| formula | space group | case | functional | result |
|---|---|---|---|---|
| monoclinic Cr5Te6Se2 | C2/m | point defect Co_Cr (next to 1 Cr, 1 Se and 5 Te), 1 in 10 | PBEsol | D(E) averaged from about 0.4 eV below to about 0.4 eV above EF 0.463 states/eV per atom; DOS spin polarization near EF 53.31 %; M_tot per cell 25.45 Bohr magnetons; maximum atom-resolved spin moment 2.909 Bohr magnetons |
| B2 PdAl | Pm-3m | Pt substituting for Al, 12.5% Pt | sX-LDA | D(E) averaged from about 0.4 eV below to about 0.4 eV above EF 0.286 states/eV per atom |